crystal & symmetry & case & functional & surface energy [J/m2] \\
\hline
rutile-type IrO$_2$ & - & (001) face, 9.5 Å film & GGA-PBEsol & 2.74 \\
Fe$_5$PtNi$_4$ & Pmmm & (110) face, 4.2 Å film & GGA-PBE & 1.98 \\
Cd2HgZn2S5 & R3m & (11-20) surface, 6.0 Å film & PET-MAD-S 1.6 (machine-learned potential) & 0.40 \\
TiN & - & (110) face, 4.5 Å film & PET-OMat-S (machine-learned potential) & 2.81 \\